Simulation summary

| crystal | symmetry | case | theory | remark | result |
|---|---|---|---|---|---|
| LiB3 | R-3m | - | r²SCAN | - | atomic volume 9.0 A^3/atom |
| Cs2MoBr6 | Fm-3m | - | r2SCAN+U | the magnetic order is undecided | total magnetic moment per atom 0.22 μB/atom |
| Cs2NaTlH6 | Fm-3m | - | PBE0 | - | atomic volume 17.8 A^3/atom |
| Ag2FeSiS4 | Pc | - | r²SCAN | - | calculated lowest direct bandgap 0.91 eV |
| HPO3 | Pbcm | - | HSE | - | calculated band-gap energy 8.16 eV |
| S4O5F8 | P1 | - | r2SCAN+D4 | - | calculated lowest direct bandgap 4.31 eV |
| LiLuS2 | R-3m | - | r2SCAN+rVV10 | - | volumetric mass density 5.35 g/cm³; formation energy with respect to competing phases -82 meV atom⁻¹; atomisation energy per atom 5.20 eV atom⁻¹ |
| Tm2In | P63/mmc | compare: mixture | RPBE against the same mixture | - | E_RPBE(compound) − E_RPBE(competing-phase mixture) -8 meV atom⁻¹ |
| Si2O3(OH)2 | Ccc2 | - | r2SCAN+rVV10 | - | atomic volume 11.7 A^3/atom |
| Rb2Mg3GeP4 | C222 | - | r2SCAN+rVV10 | - | E_form -0.65 eV atom⁻¹ |
| Ti2CuBe3 | R-3m | - | r²SCAN | - | E_form -0.23 eV atom⁻¹ |
| GdHSe | P-6m2 | - | r²SCAN | - | volumetric mass density 7.63 g/cm³; atomisation energy per atom 4.60 eV atom⁻¹ |
| Tl2TeSe4 | C2/m | - | r2SCAN+rVV10 | - | calculated lowest direct bandgap 0.59 eV |
| cubic CaZrF6 | Fm-3m | - | GGA-PBE | - | E_form -3.85 eV atom⁻¹ |
| RbSr2Br5 | I4/mcm | - | HSE | - | calculated band-gap energy 5.65 eV |
| KLu(SeO4)2 | R-3 | - | r²SCAN | - | total magnetic moment per atom 0.00 μB/atom |